DFT results

Cu3AsS4 [P-43m], +3% biaxial strain in the (111) plane by r²SCAN => density of states within about 0.2 eV of the Fermi level 0.363 states/eV per atom, energy relative to the unstrained cell 14.11 meV/atom, mean in-plane stress, positive in tension 3.811 GPa
SrZnInGa2 [Imm2, #44] by N12 => density of states within about 0.2 eV of the Fermi level 0.289 states/eV per atom
GePb5C2 [Pmm2, #25] by HSE (remark: doubtful) => density of states within about 0.2 eV of the Fermi level 0.236 states/eV per atom
Hf4AlPC2 [P-6m2], on the lattice of Hf4InPC2 by HSE => density of states within about 0.2 eV of the Fermi level 0.319 states/eV per atom
Ga4PN3 [R3m] by EV93 => density of states within about 0.2 eV of the Fermi level 0.050 states/eV per atom
In2Te [P-3m1] by r²SCAN => density of states within about 0.2 eV of the Fermi level 0.285 states/eV per atom
SnPtGe [F-43m] by GGA-PBEsol => density of states within about 0.2 eV of the Fermi level 0.386 states/eV per atom, mean Fermi velocity 8.084 10⁵ m/s, shear modulus (Hill average) 17.42 GPa, Young's modulus (Hill average) 49.79 GPa, elastic constant C11 150.0 GPa, elastic constant C12 100.7 GPa
B19 WIr, under biaxial strain of -0.8% in the (001) plane by DFT-LDA => density of states within about 0.2 eV of the Fermi level 0.612 states/eV per atom, mean Fermi velocity 5.951 10⁵ m/s, energy relative to the unstrained cell 4.580 meV/atom, mean in-plane stress, positive in tension -6.311 GPa
rock-salt cadmium oxide, under biaxial strain of +0.8% in the (001) plane by WC => density of states within about 0.2 eV of the Fermi level 0.223 states/eV per atom, mean Fermi velocity 2.242 10⁵ m/s
zinc diarsenide [P-3m1, #164], in the HgAs2 lattice by GGA-PBEsol => density of states within about 0.2 eV of the Fermi level 0.322 states/eV per atom, mean Fermi velocity 8.321 10⁵ m/s
HfIrPtAu [Pmmm, #47] by GGA-PBEsol => density of states within about 0.2 eV of the Fermi level 0.110 states/eV per atom, shear modulus (Hill average) 114.1 GPa, Young's modulus (Hill average) 296.5 GPa, Poisson's ratio (Hill average) 0.300, longitudinal speed of sound in a polycrystal 4.495 km/s, transverse speed of sound in a polycrystal 2.404 km/s
Ti3VCN [Imm2, #44] by HSE => density of states within about 0.2 eV of the Fermi level 0.296 states/eV per atom
NiAg7 [Fm-3m, #225] by LAK => density of states within about 0.2 eV of the Fermi level 0.301 states/eV per atom
HfRuIrTl [F-43m, #216] by WC => density of states within about 0.2 eV of the Fermi level 0.167 states/eV per atom, mean Fermi velocity 3.971 10⁵ m/s
TiFe4Pd [F-43m, #216] by r²SCAN+SOC (remark: doubtful) => density of states within about 0.2 eV of the Fermi level 0.775 states/eV per atom, largest spin moment on one atom 2.669 μB, largest orbital moment on one atom, in size 0.049 μB
NiInBi [P63mc, #186] by GGA-PBEsol => density of states within about 0.2 eV of the Fermi level 0.565 states/eV per atom